When V2Fe3Pt3 (C222) is calculated with DFT (PBEsol) (remark: doubtful), the average distance from Fe to its 12 nearest neighbors is 2.631 Å.
When Ta6MnFeIr8 (Immm) is calculated with DFT (r2SCAN), the average distance from Fe to its 12 nearest neighbors is 2.763 Å.
We ran DFT (PBEsol) on intermetallic Fe₃RuCo₂Ni₂ (Fmm2) and found that its average distance from Fe to its 12 nearest neighbors is 2.490 Å.
We ran DFT (r2SCAN) on intermetallic FeCo₂Ni₅ (Cmmm) and found that its average distance from Fe to its 12 nearest neighbors is 2.484 Å.
When intermetallic FeCuPd₈Pt (Cm) is calculated with DFT (r2SCAN), the average distance from Fe to its 12 nearest neighbors is 2.697 Å and the average distance from Cu to its 12 nearest neighbors is 2.702 Å.
We ran DFT (PBEsol) on intermetallic Fe₂Pt₄Ni₃ (C2/m) and found that its average distance from Fe to its 12 nearest neighbors is 2.629 Å.
When intermetallic Nb₂Mn₂FeAl (Cmcm) is calculated with DFT (r2SCAN), the average distance from Fe to its 12 nearest neighbors is 2.673 Å.
We ran DFT (r2SCAN) on intermetallic Nb₄MnFe₅Al₂ (Amm2) and found that its average distance from Fe to its 12 nearest neighbors is 2.661 Å.
We ran DFT (r2SCAN) on intermetallic Mn₂FeCo₅Ni₁₂ (Pm) and found that its average distance from Fe to its 12 nearest neighbors is 2.497 Å and its average distance from Co to its 12 nearest neighbors is 2.480 Å.
When MnFe3CoPd2Ni (C2/m) is calculated with DFT (PBEsol), the average distance from Fe to its 12 nearest neighbors is 2.584 Å and the average distance from Mn to its 12 nearest neighbors is 2.584 Å.
When Ni2MnFe (C2) is calculated with DFT (PBEsol) (remark: doubtful), the average distance from Fe to its 12 nearest neighbors is 2.473 Å and the average distance from Mn to its 12 nearest neighbors is 2.475 Å.